Simulation summary

crystal, symmetry, system, theory, remark, result
amorphous SiO2 with a surface OH density of 4.1 nm⁻², -, "etch step (*O)3SiCl + HCl(g) → (*O)2SiCl2 + *OH (HCl breaking the Si-O back bond), scission of the 1.64 Å bond at the Si with starting bonds Si-O 1.61, 1.62, 1.64 Å and Si-Cl 2.04 Å, in-plane cell area 1.45 nm²", rev-vdW-DF2//r2SCAN+rVV10, "not checked against measurements; one patch of a glass that a learned potential made; one site of one small amorphous model; the reference surface relaxed to a lower form; the surface is metastable, as it has a lower form", ΔE_ads prior to reaction (< 0 when bound) -0.43 eV; energy change on forming the product from the separated reactants -0.62 eV; reaction energy from separated reactants to product at the most favorable site found -1.01 eV
hafnon (hafnium silicate), -, "Al_Si center, using elemental reference phases for the atomic chemical potentials", r2SCAN with HSE06 band edges, not checked against measurements, formation energy (EF = Eg/2) 0.30 eV; defect charge state q (EF at midgap) -1 e
bare W(110) versus amorphous Si3N4 with 4.3 NH2 and 4.3 NH per nm², -, "initial uptake of HfCl4 after the inhibitor trimethoxy(phenyl)silane (100 Pa; a layer with a one-molecule gap in each cell wherever it stays), precursor at 10 Pa", transition-state theory on optB88-vdW//r2SCAN+rVV10 (no better than guessing on published processes), "r2SCAN+rVV10 missed its lab check on sticking probabilities; first steps on ideal surfaces, not a film's selectivity; one patch of a glass that a learned potential made; the slab has a lower form; this approach missed its lab check on selectivity; uptake on Si3N4 may be too high; uptake on W(110) may be too high", log10 of the W(110)/Si3N4 uptake rate ratio at 150 °C 0.0; log10 of the W(110)/Si3N4 uptake rate ratio at 250 °C 0.0; log10 of the W(110)/Si3N4 uptake rate ratio at 350 °C 0.0
"Sc-substituted AlN in the zinc blende structure, with a Sc cation site fraction of 33.3%", -, "zero external stress, random alloy modelled by one Al32Sc16N48 SQS", DFT (LDA), the same calculation in HSE06 missed its lab check, calculated band gap (counting any defect levels) 2.80 eV
gaseous SnHCl, -, name: chlorohydridotin, ωB97X-D3(BJ), -, stockholder (Hirshfeld) charge on Sn 0.39 e; stockholder (Hirshfeld) charge on H -0.13 e; stockholder (Hirshfeld) charge on Cl -0.26 e
"conversion of surface-bound cyclo[CH(O)CHCHCHCHCH] to cyclo[CCHCH(O)CHCHCH] by O adatoms, with OH* as co-product, on Ir(111)", -, -, harmonic transition-state theory on RPBE//rev-vdW-DF2, -, "lg(kf/s⁻¹) at 200 °C, site-normalised, unit coverages -4.1; lg(kf/s⁻¹) at 300 °C, site-normalised, unit coverages -1.1; lg(kf/s⁻¹) at 400 °C, site-normalised, unit coverages 1.1; lg(k_rev/s⁻¹) at 300 °C, site-normalised, unit coverages 5.1"
Si (silicon), Fd-3m, "primary Si recoil, individual trajectory, 144-atom cell, T = 0 K, struck atom bound to 4 Si atoms and given 11.9 eV of kinetic energy, directed about 3° from [-2-1-1] and 59° from the direction of a bonding partner, Si atom 4.4 Å forward along the recoil axis at a lateral offset of 0.8 Å", r2SCAN molecular dynamics, -, primary knock-on atom (PKA) kinetic energy Ek at a simulation time of 38.44 fs 2.71 eV; primary knock-on atom (PKA) kinetic energy Ek at a simulation time of 57.99 fs 1.08 eV; primary knock-on atom (PKA) kinetic energy Ek at a simulation time of 81.61 fs 0.19 eV
Sn segregated to the Σ7 (21-30)[0001] symmetric tilt GB in hexagonal close-packed Ru, -, 1.64 solute atoms/nm², DFT (r2SCAN), this method missed its lab check, "lowest segregation energy E_seg,min with respect to the most stable solute site in bulk Ru (negative if bound) -1.57 eV"
amorphous In-Ga-Zn oxide (In:Ga:Zn = 1:2:1), -, "O atom (neighbours Zn at 1.86 Å (which has 3 O), Ga at 1.94 Å (6 O), Zn at 1.97 Å (4 O); 2.3 Å from the defect) at interstitial H (charge 0; as H on metal; nearest metals Zn at 1.7 Å, Zn at 2.6 Å, Ga at 2.9 Å, Ga at 3.2 Å and Zn at 3.3 Å)", HSE06 on r2SCAN geometries, a learned potential made the glass; the structure isn't a minimum in HSE06; this form is never the stable one in HSE06, s-like net spin within the atom's PAW radius 0.008 electrons; p component of the local spin magnetization in the PAW sphere 0.217 electrons
zinc-blende GaAs, F-43m, "N on As's site next to a vacancy of As, charge -1, C1 symmetry, local vibrational mode: the 3rd highest of 3", DFT (r2SCAN), -, mode kinetic energy fraction on the defect N 0.93; tilt of the defect N atom's oscillation direction away from ⟨111⟩ 1 deg
reaction cyclo[CH2CHCHCHCHCH]* → C6H6* + H* on Si-terminated Mo3Si(110), -, -, RPBE//rev-vdW-DF2, not checked against measurements, reaction energy for separately adsorbed reactants and products -0.14 eV
low-density a-InGaZnO4 model with ρ = 5.24 g·cm⁻³, -, "In atom (bonded to 5 O at 2.01 to 2.28 Å), quenched structure 4, no defects", HSE06 on r2SCAN geometries, "such values missed their lab check, which had only other elements; a learned potential made the glass; the sign means little, as η is near 1", ¹¹⁵In quadrupole coupling C_Q (eQV_zz/h) -261 MHz
reaction MoHCp2* → MoH(Cp)* + (Cp)* on Mo/N-terminated β-Mo2N(001), -, -, RPBE//rev-vdW-DF2, this method puts whole depositions too far uphill, reaction energy for separately adsorbed reactants and products -0.58 eV
extra Ru atom in phosphosilicate glass with one P to eight Si, -, averaged over the lowest-energy site in each cell, r2SCAN+rVV10 on r2SCAN geometries, not checked against measurements; the glass is a bond-switching model, charge-state transition level (2+/1+) referenced to the VBM 1.69 eV; charge-state transition level (1+/0) referenced to the VBM 2.87 eV; charge-state transition level (0/1-) referenced to the VBM 4.03 eV
the gas-phase dissociative electron attachment e⁻ + Cp → C5H4 (SMILES [C]1C=CC=C1) + H⁻, -, parent molecule: cyclopentadienyl radical, CCSD(T)//ωB97X-D3(BJ), not checked against measurements, 0 K thermochemical threshold energy 4.09 eV
"bare CoSi2(111), ending in a Si-Co-Si trilayer", -, "surface Si atom (bonded to 3 Co and 2 Si, and to F of the adsorbate; level with the adsorbate-free surface's top heavy atom; one of 2 alike) beside intact adsorbed TiF4, coverage 0.91 per nm²", r2SCAN on r2SCAN+rVV10 geometries, -, Si Bader charge (ground state) 1.00 e; q_Bader(Si) with the core hole (hole charge included) 0.15 e
orthorhombic tantalum(V) nitride, -, F_i center, r2SCAN with HSE06 band edges, a lower state may be missing; a further charge may be stable, minimum stable charge state -1 e
monoclinic HfO2(-111) hydroxylated to 2.3 bridged and 2.3 terminal OH groups/nm², -, "surface Hf atom (bonded to 6 O, and to O of the adsorbate; 1.8 Å below the adsorbate-free surface's top heavy atom; one of 2 alike) beside reacted BuPO3H2 (split into C4H10O3P (on Hf) and H (on O)), surface concentration Γ = 0.76 nm⁻²", r2SCAN ΔSCF on r2SCAN+rVV10 geometries, "its lab check passed, but had no case like this; other products may be lower; less sure for a transition metal in a compound", ΔBE(Hf 4f7/2) vs. the substrate peak 0.12 eV; initial-state component of the Hf 4f7/2 binding energy shift with respect to the substrate line 0.04 eV; ΔBE_final(Hf 4f7/2) vs. substrate peak 0.08 eV
V3GeC, Cmcm, "r2SCAN cell and atomic positions, with b > c > a", r2SCAN + spin-orbit coupling + Boltzmann transport with a constant mean free path, the same calculation in r2SCAN missed its lab check; so anisotropic that a polycrystal's value can lie far from the mean, "weak-field ordinary Hall coefficient at 295 K with the magnetic field along the a axis -0.672 ×10⁻¹⁰ m³/C; ordinary low-field Hall coefficient RH for B ∥ b at 295 K (negative for electrons) 0.037 ×10⁻¹⁰ m³/C; RH (ordinary, B → 0, B ∥ c, T = 295 K, negative if electron-like) -8.09 ×10⁻¹⁰ m³/C; 295 K ordinary Hall coeff. (low field, avg. over directions, − for electrons, + for holes) -2.91 ×10⁻¹⁰ m³/C"
AlHf, Cmcm, "site-exchange disorder, chemical long-range order 0.75 on a scale from 0 for random to 1 for ordered", DFT-PBEsol, "a cell changed shape, which a film might not allow", density of states at the Fermi level 0.66 states/(eV atom); ΔE per atom with respect to the ideal crystal 0.113 eV atom⁻¹
the gas-phase dissociative ionization e⁻ + CHFClBr → CHFCl⁺ + Br + 2 e⁻, -, -, r2SCAN-D4//ωB97X-D3(BJ), -, 0 K thermochemical threshold energy 11.16 eV
the gas-phase ion-pair formation e⁻ + InMe(AsH3) → InMe⁻ + AsH3⁺ + e⁻, -, -, B2GP-PLYP-D3(BJ)//ωB97X-D3(BJ), not checked against measurements, 0 K thermochemical threshold energy 9.72 eV
clean β-Ga2O3(010) surface, -, "ligand transfer O* + SOCl2 → O-SOCl* + Cl*, which hands Cl to a top Ga atom (originally bonded to 3 O), surface unit cell of 1.37 nm²", r2SCAN+rVV10, "the surface is metastable, as it has a lower form", ZPE correction to Ea (from the adsorbed state) -0.01 eV; ZPE correction to ETS (referenced to separated reactants) 0.02 eV; zero-point energy correction to the pre-reaction adsorption energy 0.03 eV; ZPE(product) − ZPE(separated reactants) 0.05 eV
gas-phase dissociative ionization e⁻ + In(MeCp) → In + MeCp⁺ + 2 e⁻, -, -, ωB97M-V//ωB97X-D3(BJ), not checked against measurements; a ground state's spin is unsure, 0 K thermochemical threshold energy 11.04 eV